{"compound": "Pd2CaSrSi2", "space_group": "P4mm", "method": "MS-PBEl", "density of states within about 0.2 eV of the Fermi level [states/eV per atom]": 0.585}
{"compound": "YCsSe2", "space_group": "R-3m", "method": "PBEsol", "elastic Debye temperature [K]": 225.1}
{"compound": "Hg4STe3", "space_group": "Pmm2", "method": "PBEsol", "shear modulus (Hill average) [GPa]": 13.74, "Young's modulus (Hill average) [GPa]": 37.41, "Poisson's ratio (Hill average)": 0.361, "longitudinal speed of sound in a polycrystal [km/s]": 2.829, "transverse speed of sound in a polycrystal [km/s]": 1.320, "elastic Debye temperature [K]": 139.3}
{"compound": "B5N4P", "space_group": "I-4", "system": "uniaxially strained by +1.6% along [001]", "method": "SOGGA11-X", "calculated band gap [eV]": 6.11}
{"compound": "SnPb3STe3", "space_group": "Pmm2", "method": "optB88-vdW", "remark": "doubtful", "hole mass (harmonic mean over directions) [m_e]": 0.162}
{"compound": "half-Heusler PbPtHf", "method": "PBEsol", "volume [Å³ per atom]": 21.8}
{"compound": "W2Si", "space_group": "I4/mcm", "method": "HSE06", "formation energy [eV per atom]": -0.12}
{"compound": "half-Heusler lithium zinc arsenide", "method": "r2SCAN", "mean lattice thermal conductivity at 300 K [W/(m K)]": 6.663, "mean lattice thermal conductivity at 300 K with a single isotope of each element [W/(m K)]": 6.907}
{"compound": "SnSi6C", "space_group": "Pm", "system": "(100) biaxial strain, ε = -0.75%", "method": "PET-OMat-S (machine-learned potential)", "volume [Å³ per atom]": 18.6}
{"compound": "MgCdTe2", "space_group": "P4/mmm", "method": "r2SCAN", "remark": "without LO-TO splitting", "highest zone-center phonon [cm⁻¹]": 141}
{"compound": "ZnPb3S2Se2", "space_group": "R3m", "method": "PET-OMat-S (machine-learned potential)", "volume [Å³ per atom]": 26.4}
{"compound": "Al5PSb4", "space_group": "R3m", "method": "r2SCAN", "remark": "without LO-TO splitting", "highest zone-center phonon [cm⁻¹]": 422}
{"compound": "CuSiSO2", "space_group": "Pmc21", "system": "under 4 GPa pressure", "method": "rVV10", "lowest optical phonon at the zone centre (negative if imaginary) [cm⁻¹]": 71.77}
{"compound": "GdGaAl3", "space_group": "Fmm2", "method": "PET-OMat-S (machine-learned potential)", "volume [Å³ per atom]": 19.9}
{"compound": "SnGe2", "space_group": "P-3m1", "system": "+0.5% biaxial strain in the (0001) plane", "method": "HSE12", "calculated band gap [eV]": 0.00}
{"compound": "AuPt2", "space_group": "Immm", "method": "rSCAN", "formation energy [eV per atom]": 0.08}
{"compound": "AlIn4NSb4", "space_group": "R3m", "method": "r2SCAN", "lowest optical phonon at the zone centre (negative if imaginary) [cm⁻¹]": -226.8}
{"compound": "Hg3CdSSeTe2", "space_group": "Amm2", "method": "PBEsol", "formation energy [eV per atom]": -0.23}
{"compound": "Mg4RhAg", "space_group": "P4/mmm", "method": "LDA", "volume [Å³ per atom]": 17.1}
{"compound": "AuMg2N", "space_group": "R-3m", "method": "PET-OMat-S (machine-learned potential)", "lowest optical phonon at the zone centre (negative if imaginary) [cm⁻¹]": 67.22}
{"compound": "tin monocarbide", "space_group": "P42/mnm", "system": "uniaxially strained by +0.5% along [001]", "method": "PBEsol", "energy relative to the unstrained cell [meV/atom]": 0.313, "uniaxial stress, positive in tension [GPa]": 1.198}
{"compound": "AlIn3As4", "space_group": "R3m", "method": "r2SCAN", "lowest optical phonon at the zone centre (negative if imaginary) [cm⁻¹]": 38.33, "mean lattice thermal conductivity at 300 K [W/(m K)]": 17.70, "lattice thermal conductivity across the c axis at 300 K [W/(m K)]": 20.02, "mean lattice thermal conductivity at 300 K with a single isotope of each element [W/(m K)]": 17.73}
{"compound": "Rb2TaNbO6", "space_group": "R3m", "method": "PET-OMAD-S (machine-learned potential)", "remark": "without LO-TO splitting", "highest zone-center phonon [cm⁻¹]": 851}
{"compound": "Ti3Zr3Si2P", "space_group": "P-62m", "method": "PET-OMat-S (machine-learned potential)", "volume [Å³ per atom]": 17.2}